## Mg7Ti (Fm-3m)
WC results
net magnetic moment μ: 0.2 μ_B/atom

## BaPbAl4Te8 (P422)
vdW-DF-cx results
calculated E_gap: 1.6 eV

## CdZn2S2Se (P3m1), +2.4% biaxial strain in the (0001) plane, other dimensions held
mBJ results
calculated minimum vertical band gap: 2.191 eV

## GeTiO4 (P-42_1m), -0.8% biaxial strain in the (001) plane
DFT (PBE) results
cell volume per atom: 10 Å3/atom

## fcc Zr
PET-OMat-S (machine-learned potential) results
B_0: 83 GPa
observed: Zr (hexagonal, P63/mmc): bulk modulus = 91 GPa

## HfW (Cmmm)
DFT (r2SCAN) results
polycrystalline transverse sound velocity: 1.958 km s⁻¹
Debye temperature from elastic constants: 249.3 K

## BiSbSeTe2 (Cm), +4.5% biaxial strain in the (001) plane, other dimensions held
PBE+D3(BJ) results
calculated E_gap: 0.2 eV

## B1 RbI
DFT (r2SCAN) results
T_m: 826.2 K
observed: melting point = 929 K (cubic)

## vacancy-ordered double perovskite Rb2SnCl6 (Fm-3m)
DFT (r2SCAN) results
Voigt–Reuss–Hill shear modulus: 8.13 GPa
Hill-averaged Young's modulus: 20.63 GPa
C11: 22.57 GPa
C12: 10.99 GPa
C44: 10.21 GPa

## Fe3Au3O8 (R32)
DFT (PBE) results
crystal density: 8.286 g cm⁻³
average nearest-neighbor distance ⟨d_NN⟩: 1.919 angstrom
mean distance d_avg of the 4 nearest atoms from the Fe site: 1.901 angstrom

## BiSb3Se3Te3 (R3m), -0.75% biaxial strain in the (001) plane
r2SCAN+D3(BJ) results
a-axis lattice constant: 4.147 angstrom
unit-cell parameter c: 60.62 angstrom
crystal density: 6.589 g cm⁻³
average nearest-neighbor distance ⟨d_NN⟩: 2.951 angstrom
minimum first-shell distance around Bi: 3.016 angstrom
longest Bi–neighbour distance in the first coordination sphere: 3.074 angstrom

## LaAgTa2O7 (I-4m2), -1% uniaxial strain along [110]
HSEsol results
calculated E_gap: 2.7 eV